DFT results

We ran r²SCAN on Zn2GaPN4 in I-4, #82 (+3% isotropic strain within the (001) plane) and found that its volume is 10.9 Å³/atom.